Calculated properties

orthorhombic FeGd2SbO7 in Imma
functional: r2SCAN+U
electron DOS effective mass: 2.6 m₀
effective DOS Nc (T = 300 K): 1e+20 cm^-3
energy offset of the next same-spin conduction band: 0.26 eV
mh: 2.7 m₀
DOS effective mass m*_DOS (holes): 5.0 m₀
VB effective density of states at 300 K: 2.8e+20 cm^-3

tetragonal SnPaN in P4/nmm
functional: r2SCAN
400–700 nm absorption cross section per volume of a sphere in water in the small-particle limit: 14 μm²/μm³
700–1350 nm absorption cross section per volume of a sphere in water in the small-particle limit: 4.6 μm²/μm³

monoclinic Bi2In6Mg in C2/c
functional: r2SCAN+rVV10
partial DOS of In 5s states at EF per eV and In atom: 0.11
partial DOS of In 5p states at EF per eV and In atom: 0.31
partial DOS of Bi 6s states at EF per eV and Bi atom: 0.043
partial DOS of Bi 6p states at EF per eV and Bi atom: 0.44

monoclinic Zn2HgCl6 in C2/c
functional: r2SCAN+rVV10
mean Hg Bader volume: 21.3 Å³
mean Zn Bader volume: 12.4 Å³
mean Cl Bader volume: 29.6 Å³